amorphous InGaZnO4, mean spectrum of 8 random O atoms, defect-free, quenched sample 4, 1 eV broadening, energy scale calibrated to ZnO's measured peak
functional: LAK with a full core hole on r²SCAN geometries
remark: such values missed their lab check; a learned potential made the glass
oxygen K-edge XAS onset (0.25 Mb cross-section threshold): 532.01 eV
O K-edge XAS intensity-weighted average energy (IWAE, 528–548 eV): 538.58 eV
photon energy hν of the single maximum in the O K-edge photoabsorption cross-section: 534.2 eV